Calculated properties

When BaLaGaO4 (P212121) is calculated with r²SCAN, the specific heat at constant volume at 298 K is 0.355 J/(g K).
We ran r²SCAN on Ag2CuAsS4 (I-4) and found that its specific heat at constant volume at 298 K is 0.382 J/(g K).
When KNb3O8 (potassium triniobate) (Cmcm) is calculated with r²SCAN, the specific heat at constant volume at 298 K is 0.512 J/(g K).
We ran r²SCAN on CuScS2 (Pnma) and found that its specific heat at constant volume at 298 K is 0.526 J/(g K).
When Cu2NiSnO4 (P2/m) is calculated with r2SCAN+U, the specific heat at constant volume at 298 K is 0.423 J/(g K).
When Zn2SnSe4 (I-4) is calculated with r2SCAN+rVV10, the specific heat at constant volume at 298 K is 0.294 J/(g K).
When CsIO3 (caesium iodate) (R3m) is calculated with r²SCAN, the specific heat at constant volume at 298 K is 0.334 J/(g K).
We ran r²SCAN on AgSnTeO6 (C2/c) and found that its specific heat at constant volume at 298 K is 0.373 J/(g K).